Computed values

HISS predicts that FrNa₂TaO₄ (No. 121) has a bulk elastic modulus of 41 GPa.

optB88-vdW gives ordered Ge₀.₅Si₅.₅C (No. 160) (uniaxial [0001] strain of -2.4%) a D(E) averaged from about 0.4 eV below to about 0.4 eV above E_F of 0.082 states/eV per atom.

r²SCAN predicts that Nb2TiSiC4 (P3m1) (+2.4% uniaxial strain along [11-20]) has a V/N of 13 Å³ per atom.

LDA gives TiAgZnGa (P4mm) a D(E) averaged from about 0.2 eV below to about 0.2 eV above E_F of 0.455 states/eV per atom and a mean Fermi speed of 4.429 10⁵ m/s.

HISS gives Ba₂MgCdAu₄Zn₄ (No. 12) a V/N of 23 Å³ per atom.

r²SCAN predicts that SnSi₆C (No. 6) (-1.5% isotropic strain within the (100) plane) (remark: doubtful) has a softest optical mode frequency at q = 0 (negative if unstable) of -35.05 1/cm.

WC gives YAuP2 (I-4m2) (on the lattice of YNiP2) a D(E) averaged from about 0.2 eV below to about 0.2 eV above E_F of 0.198 states/eV per atom and a mean Fermi speed of 6.406 10⁵ m/s.

LDA predicts that MgZr₂Sn (No. 123) has a D(E) averaged from about 0.2 eV below to about 0.2 eV above E_F of 0.845 states/eV per atom and a mean Fermi speed of 3.963 10⁵ m/s.

PET-OMAD-S (machine-learned potential) predicts that Ca₂Pt₃Ag (No. 166) has a modulus of rigidity (Hill average) of 52.84 GPa, an isotropic Young's modulus in the Voigt–Reuss–Hill (VRH) scheme of 138.6 GPa, an elastic modulus C11 of 215.2 GPa, an elastic modulus C12 of 87.33 GPa, an elastic modulus C13 of 75.99 GPa and an elastic modulus C33 of 197.3 GPa.

SCAN predicts that WAl (P4/mmm) has a D(E) averaged from about 0.2 eV below to about 0.2 eV above E_F of 0.474 states/eV per atom and a mean Fermi speed of 8.467 10⁵ m/s.

PBEsol0 predicts that ordered Mg₀.₅Hg₀.₅S (No. 160) (at a pressure of 4 GPa) has a calculated minimum vertical band gap of 2.431 eV.

WC predicts that Sr2CdSi (Amm2) has a D(E) averaged from about 0.2 eV below to about 0.2 eV above E_F of 0.697 states/eV per atom and a mean Fermi speed of 2.364 10⁵ m/s.

GGA-PBEsol gives Fr₂MnI₅Cl (No. 107) a bulk elastic modulus of 10 GPa.

GGA-PBEsol gives W₂IrPt (No. 123) a bulk resistivity at room temperature of 12 micro-ohm cm.

r2SCAN+rVV10 predicts that Zr₂ZnIn (No. 123) has a D(E) averaged from about 0.4 eV below to about 0.4 eV above E_F of 0.778 states/eV per atom.

rev-vdW-DF2 gives TaPt2S3Se3 (Cm) a D(E) averaged from about 0.4 eV below to about 0.4 eV above E_F of 0.428 states/eV per atom.

GGA-PBEsol gives Fr₆S₂IBr (No. 187) an E_form of -1.2 eV/atom.

PET-OMat-S (machine-learned potential) gives Ga₇N₃As₄ (No. 146) an E_form of -0.2 eV/atom.

LC-ωPBE predicts that calcium disulfide (CaS₂) (No. 71) has a bulk elastic modulus of 50 GPa.

r²SCAN gives Ba3SiS4O (R3m) (remark: without LO-TO splitting) a highest optical phonon frequency at Γ of 886 1/cm.

GGA-PBEsol gives CuAl₃As₂Te₂ (No. 115) (remark: without LO-TO splitting) a highest optical phonon frequency at Γ of 370 1/cm.

GGA-PBEsol predicts that NaGeSb (No. 186) has a V/N of 27 Å³ per atom.

SCAN0 gives Cs₂SiS₃ (No. 12) (under uniaxial strain of -2.25% in the [010] direction, other dimensions fixed) a calculated band gap of 5.0 eV.

HSE03+SOC predicts that LiLu₂NbO₆ (No. 146) has a calculated minimum vertical band gap of 5.345 eV.